Simulation summary

| Compound | Symmetry | System | Theory | B0 [GPa] |
|---|---|---|---|---|
| Bi2Se2ICl | P3m1 | 1 + 1 superlattice | rev-vdW-DF2 | 23 |
| TaRuCoPt | Pmmm | - | MACE-MPA-0 (machine-learned potential) | 280 |
| Ti6AgAu | Pm-3 | 1/1 SL | PET-OMAD-S (machine-learned potential) | 127 |
| ZnCdAs4 | P2221 | 2/2 SL | PET-MAD-S 1.6+D3(BJ) (machine-learned potential) | 48 |